Calculated properties

crystal & symmetry & system & theory & remark & result \\
\hline
Pt4SiGe3 & Pm & on the lattice of Ni4SiGe3 & GGA-PBEsol & - & avg. NN distance r$_{NN}$ 2.362 Å; mean Pt-site bond distance (CN = 10) 2.530 Å \\
moissanite-6H (CSi) & - & uniaxial ε_[11$\bar{2}$0] = +1%, ε$_⊥$ = 0 & GGA-PBE & - & avg. NN distance r$_{NN}$ 1.898 Å; minimum first-shell coordination distance d$_{min}$ of Si 1.898 Å; distance from Si to its farthest first-shell neighbor 1.906 Å \\
MgZnHf2O6 & R3 & -2.4% biaxial strain in the (0001) plane, other dimensions held & r²SCAN & - & avg. NN distance r$_{NN}$ 1.996 Å; minimum first-shell coordination distance d$_{min}$ of Zn 2.016 Å; distance from Zn to its farthest first-shell neighbor 2.228 Å \\
Mg2ZrSiO6 & R3 & on the lattice of Mg2TiSiO6 & r²SCAN & - & avg. NN distance r$_{NN}$ 1.848 Å; mean Zr-site bond distance (CN = 6) 2.092 Å \\
CoO$_3$Zn & R$\bar{3}$, rhombohedral & uniaxial ε_[0001] = +1%, ε$_⊥$ = 0 & GGA-PBEsol & - & avg. NN distance r$_{NN}$ 1.880 Å; minimum first-shell coordination distance d$_{min}$ of O 1.857 Å; distance from O to its farthest first-shell neighbor 1.973 Å \\
Hf$_2$O$_8$TiZr & Cm, monoclinic & -3% (010) biaxial strain, out-of-plane dimension fixed & r²SCAN & - & avg. NN distance r$_{NN}$ 1.962 Å; minimum first-shell coordination distance d$_{min}$ of Ti 1.878 Å; distance from Ti to its farthest first-shell neighbor 2.003 Å \\
BPt$_4$Y & P6/mmm, hexagonal & in the YNi$_4$B lattice & GGA-PBEsol & - & avg. NN distance r$_{NN}$ 2.218 Å; mean first-shell distance at the Pt site 2.238 Å \\
CrKSe$_2$ & R$\bar{3}$m, rhombohedral & +1.5% (0001) biaxial strain, out-of-plane dimension fixed & GGA-PBE & - & avg. NN distance r$_{NN}$ 2.783 Å; minimum first-shell coordination distance d$_{min}$ of Se 2.611 Å; distance from Se to its farthest first-shell neighbor 2.611 Å \\
monoclinic ReWS4 & Pm, no. 6 & under uniaxial strain of +3% in the [100] direction, other dimensions fixed & PBE+D3(BJ) & - & avg. NN distance r$_{NN}$ 2.396 Å; minimum first-shell coordination distance d$_{min}$ of Re 2.382 Å; distance from Re to its farthest first-shell neighbor 2.412 Å \\
Se$_2$SnZn & P$\bar{6}$m2, hexagonal & in the ZnSnS$_2$ lattice & rev-vdW-DF2 & - & avg. NN distance r$_{NN}$ 2.519 Å; mean first-shell distance at the Se site 2.557 Å \\
MnS & - & freestanding sheet & GGA-PBEsol & - & avg. NN distance r$_{NN}$ 2.222 Å; out-of-plane distance between the outermost atoms 2.755 Å; lattice parameter a 3.487 Å; mean Mn-site bond distance (CN = 4) 2.222 Å \\
Ti3Ta3C4N2 & P4mm & +1.2% shear strain between [110] and [001] & GGA-PBE & - & avg. NN distance r$_{NN}$ 2.177 Å; minimum first-shell coordination distance d$_{min}$ of Ti 2.163 Å; distance from Ti to its farthest first-shell neighbor 2.198 Å \\
Cl$_{18}$Hg$_3$Pb$_2$Si & - & freestanding sheet & r²SCAN & - & avg. NN distance r$_{NN}$ 2.475 Å; out-of-plane distance between the outermost atoms 3.039 Å; lattice parameter a 11.41 Å; mean Hg-site bond distance (CN = 6) 2.687 Å \\
Pb$_2$SeSnTe$_2$ & P$\bar{3}$m1, trigonal & uniaxial ε_[11$\bar{2}$0] = +2.4%, ε$_⊥$ = 0 & r²SCAN & - & avg. NN distance r$_{NN}$ 3.143 Å; minimum first-shell coordination distance d$_{min}$ of Pb 3.102 Å; distance from Pb to its farthest first-shell neighbor 3.288 Å \\
S$_2$Zr & - & freestanding sheet & GGA-PBE & - & avg. NN distance r$_{NN}$ 2.574 Å; out-of-plane distance between the outermost atoms 2.899 Å; lattice parameter a 3.684 Å; mean Zr-site bond distance (CN = 6) 2.574 Å \\
FeI$_2$ & - & freestanding sheet, biaxial in-plane strain ε = +2% & GGA-PBE & not the ground state & avg. NN distance r$_{NN}$ 2.848 Å; out-of-plane distance between the outermost atoms 3.166 Å; minimum first-shell coordination distance d$_{min}$ of Fe 2.848 Å; distance from Fe to its farthest first-shell neighbor 2.848 Å \\
ZnAl2O4 & - & sheet & GGA-PBEsol & - & avg. NN distance r$_{NN}$ 1.813 Å; out-of-plane distance between the outermost atoms 6.956 Å; lattice parameter a 3.048 Å; mean first-shell distance at the O site 1.889 Å \\
CoPtSi$_2$ & Pmc2$_1$, orthorhombic & under +2.25% shear between [100] and [010] & GGA-PBEsol & - & avg. NN distance r$_{NN}$ 2.288 Å; minimum first-shell coordination distance d$_{min}$ of Co 2.253 Å; distance from Co to its farthest first-shell neighbor 2.870 Å \\
PtSe$_2$Te$_2$V & P3m1, trigonal & in the TaPtSe$_2$Te$_2$ lattice & rev-vdW-DF2 & - & avg. NN distance r$_{NN}$ 2.597 Å; mean V-site bond distance (CN = 6) 2.651 Å \\
S$_3$SeTiW & P3m1, trigonal & +1.5% (0001) biaxial strain, out-of-plane dimension fixed & PBE+D3(BJ) & - & avg. NN distance r$_{NN}$ 2.448 Å; minimum first-shell coordination distance d$_{min}$ of Ti 2.426 Å; distance from Ti to its farthest first-shell neighbor 2.432 Å \\
C$_6$Nb$_5$ & P6$_3$/mcm, hexagonal & under +5.4% shear between [11$\bar{2}$0] and [0001] & r²SCAN & - & avg. NN distance r$_{NN}$ 2.157 Å; minimum first-shell coordination distance d$_{min}$ of Nb 2.136 Å; distance from Nb to its farthest first-shell neighbor 2.308 Å \\
SbB7N8 & Amm2 & on the lattice of AlB7N8 & rev-vdW-DF2 & - & avg. NN distance r$_{NN}$ 1.456 Å; mean Sb-site bond distance (CN = 3) 1.922 Å \\
OZn & - & uniaxial ε_[0001] = +2.4%, ε$_⊥$ = 0 & GGA-PBE & - & avg. NN distance r$_{NN}$ 2.018 Å; minimum first-shell coordination distance d$_{min}$ of O 2.018 Å; distance from O to its farthest first-shell neighbor 2.031 Å \\
La3Si2N3O4 & Immm & +2.25% biaxial strain in the (001) plane, other dimensions held & GGA-PBE & - & avg. NN distance r$_{NN}$ 2.125 Å; minimum first-shell coordination distance d$_{min}$ of Si 1.773 Å; distance from Si to its farthest first-shell neighbor 1.920 Å \\
Al$_2$LaO$_6$Ti & I$\bar{4}$2m, tetragonal & in the LaYAl$_2$O$_6$ lattice & GGA-PBE & - & avg. NN distance r$_{NN}$ 2.013 Å; mean Ti-site bond distance (CN = 4) 2.157 Å \\
GeO$_4$Si & I$\bar{4}$, tetragonal & uniaxial ε_[001] = +2%, ε$_⊥$ = 0 & GGA-PBEsol & - & avg. NN distance r$_{NN}$ 1.650 Å; minimum first-shell coordination distance d$_{min}$ of Si 1.632 Å; distance from Si to its farthest first-shell neighbor 1.632 Å \\
Hf3TiSe8 & C2/m & +1.5% shear strain between [100] and [010] & r2SCAN+D3(BJ) & - & avg. NN distance r$_{NN}$ 2.623 Å; minimum first-shell coordination distance d$_{min}$ of Ti 2.582 Å; distance from Ti to its farthest first-shell neighbor 2.586 Å \\
Ga3AlN3P & P3m1 & +4.5% shear strain between [11-20] and [1-100] & GGA-PBEsol & - & avg. NN distance r$_{NN}$ 1.977 Å; minimum first-shell coordination distance d$_{min}$ of Ga 1.950 Å; distance from Ga to its farthest first-shell neighbor 2.216 Å \\
HfO$_8$Zr$_3$ & P$\bar{4}$m2, tetragonal & +2.25% (001) biaxial strain, out-of-plane dimension fixed & GGA-PBEsol & - & avg. NN distance r$_{NN}$ 2.090 Å; minimum first-shell coordination distance d$_{min}$ of O 2.083 Å; distance from O to its farthest first-shell neighbor 2.093 Å \\
CoPS$_4$ & - & freestanding sheet & GGA-PBEsol & - & avg. NN distance r$_{NN}$ 2.087 Å; out-of-plane distance between the outermost atoms 3.267 Å; lattice parameter a 6.871 Å; lattice constant b 10.69 Å; mean Co-site bond distance (CN = 6) 2.261 Å \\
Sr4GeBr4 & P-43m & on the lattice of Ca4GeBr4 & GGA-PBEsol & - & avg. NN distance r$_{NN}$ 2.913 Å; mean Sr-site bond distance (CN = 5) 2.947 Å \\
BN & - & sheet, +1.5% biaxial strain in its plane & GGA-PBEsol & - & avg. NN distance r$_{NN}$ 1.468 Å; out-of-plane distance between the outermost atoms 0.000 Å; minimum first-shell coordination distance d$_{min}$ of B 1.468 Å; distance from B to its farthest first-shell neighbor 1.468 Å \\